Computed values

[DFT-r2SCAN] Pd₂YMg₂ (I4/mmm, No. 139): volume per atom = 20.1 A^3/atom
[GAM] CuGaC4P3N (R3m) (remark: doubtful: it includes the strain energy of another functional's geometry): CuGaC₄N₄–CuGaC₄P₄ mixing energy (P4̄3m endmembers as reference) = -23.40 meV/atom
[DFT-HSE06] Rb₂TeCl₂Br₄ (I4/m, No. 87): volume per atom = 35.1 A^3/atom
[DFT-HSE06] MgCaSe₂ (Cmcm, No. 63), on the lattice of CaMgS2: theoretical minimum direct energy gap = 3.284 eV
[HISS] Mo4CoP (I422), on the lattice of Ta4CoP: electronic density of states near the Fermi level (within about 0.2 eV) = 0.691 states/eV per atom
[DFT-HSE06] WLuO₄ (P2/c, No. 13), at 5 GPa (remark: doubtful: the run may have ended in a false, metastable or unconverged electronic or spin state): theoretical band gap = 0.00 eV
[DFT (LDA)] Al₄SiO₈ (C2/m, No. 12): theoretical band gap = 4.66 eV [experimental value: Al4SiO8 (mullite, Pbam): band gap = 7.7 eV (single crystal, electron energy loss)]
[DFT-r2SCAN] Au₄Nb₃TaLa₂ (C222, No. 21): E_f = -0.18 eV atom⁻¹
[PET-OMAD-S (machine-learned potential)] Sn₃Ru₆TaZr₂ (Cmmm, No. 65): lowest ω_opt(Γ) (< 0 if imaginary) = 102.0 cm⁻¹
[SCAN] Al₅N₂P₃ (R3m, No. 160), -2.4% uniaxial strain along [11-20]: theoretical band gap = 0.00 eV
[GW (G0W0 from r²SCAN)] Tl₂NaKI₄ (P2/m, No. 10), +3% uniaxial strain along [100]: theoretical band gap = 4.44 eV
[SevenNet-l3i5 (machine-learned potential)] IrSrF₆ (R3̄, No. 148): bulk modulus K = 11 GPa
[PET-MAD-S 1.6 (machine-learned potential)] Zn₆SeS₅ (P31m, No. 157): E_f = -0.99 eV atom⁻¹
[EAM (force field)] AuAgTa₁₀ (C2/m, No. 12): volume per atom = 18.2 A^3/atom
[r²SCAN+rVV10] VNi₂PO₇ (Cm, No. 8): largest atomic spin magnetic moment = 1.682 μ_B
[DFT-r2SCAN] HfRb₂Cl₂I₄ (C2/m, No. 12): E_f = -1.78 eV atom⁻¹